Calculated properties

crystal	space group	case	theory	remark	surface energy [J/m²]
CsCl-type MgTl (111) surface	-	-	DFT-r2SCAN	-	0.51
Ni6CuGe	Fm-3m	(331) surface	DFT-r2SCAN	-	2.14
CoIr14Ga16 (111) surface	Fm-3m	spin-restricted	DFT-r2SCAN	-	1.54
titanium trialuminide (114) surface	I4/mmm	-	DFT-r2SCAN	-	1.76
BaHf6N9 (10-1) surface	P2/m	-	DFT-r2SCAN	perhaps lowered by a distortion	0.94
CdInO(OH)2F (010) surface	Cm	-	r²SCAN+rVV10	-	1.35
SrCaN	C2/m	(401) surface	r²SCAN+rVV10	-	0.56
VW4Ge2Si (211) surface	I4/mcm	-	DFT-r2SCAN	-	2.21
Ge5S6 (210) surface	F-43m	-	DFT-r2SCAN	perhaps lowered by a distortion	0.48
Hf2CBi2 (0001) surface	R-3m	-	vdW-DF-cx	-	0.20
Cr8Ni3Zn (001) surface	C2/m	-	DFT-r2SCAN	-	1.90
Hf2ZrTi2Os5Ir5Al5 (111) surface	P4mm	-	DFT-r2SCAN	-	2.48
Cs2Li2SiO4 (101) surface	P-1	-	DFT-r2SCAN	-	0.30
MgAl2SnN4	I-4	(110) surface	DFT-r2SCAN	-	3.07
antiperovskite copper palladium nitride (110) surface	-	-	DFT-r2SCAN	-	1.68
niobium(IV) oxide (011) surface	P21/c	-	DFT-r2SCAN	-	1.12